First-principles data

a free-standing (100) film of 6 cation layers cut from tetragonal (P42/nmc) HfO2, indexed on a 3.6 × 3.6 × 5.2 Å cell, bare / r2SCAN+rVV10 (remark: not checked against measurements; the film left that phase as it relaxed, and what it became depends on the search) / spacing between cation layers 1 and 2 (counted from the surface, mean of both faces): 1.149 Å / spacing between cation layers 2 and 3 (counted from the surface, mean of both faces): 2.499 Å / spacing between cation layers 3 and 4 (counted from the surface, mean of both faces): 1.256 Å